Simulation summary

According to r2SCAN, copper at the nickel position in Sc3Ni2Ga (space group P4/mmm, tetragonal) (substitution level 1/8) has a substitution energy E_sub of 0.33 eV.

According to HSEsol, zirconium at the aluminum position in γ-TiAl (substitution level 1/16) has an electronic density of states near the Fermi level (within about 0.4 eV) of 0.623 states/eV per atom.

According to HSE06, cadmium at the thallium position (9-fold site) in Tl3FeCl5 (space group Fmmm, orthorhombic) (substitution level 1/12) (remark: doubtful) has a calculated max. energy gap near EF of 2.277 eV.

According to PET-MAD-S 1.6 (machine-learned potential), ScAgF4 (space group P21/c, monoclinic) has a Voigt–Reuss–Hill shear modulus of 16.76 GPa, a VRH Young's modulus of 43.18 GPa, a Hill-averaged Poisson ratio of 0.288, a polycrystalline longitudinal sound velocity of 3.579 km/s, an isotropic aggregate VS of 1.952 km/s and a Debye temperature ΘD from the average sound velocity of 266.4 K.

According to r2SCAN, germanium at the aluminum position (site 3 of 5) in Sr2MgAl7 (space group P-4m2, tetragonal) (substitution level 1/28) has a unit cell dimension a of 4.470 Å, a unit cell dimension c of 11.41 Å, a mean dopant-site bond length (CN = 4) of 2.671 Å and a ΔV/V (per-atom volumes) of 0.032 %.

At the HSE06 level, Pd7CuAu (space group Cm, monoclinic) shows a formation energy of -0.09 eV atom⁻¹.

At the HSE06 level, NiSnSb (space group Pmn21) shows a calculated band-gap energy of 0.00 eV.

At the r2SCAN level, ReSeTe (space group F-43m, cubic) (remark: doubtful: the gap is so narrow that the bands may be inverted) shows a directionally averaged hole effective mass (harmonic mean) of 0.419 m0.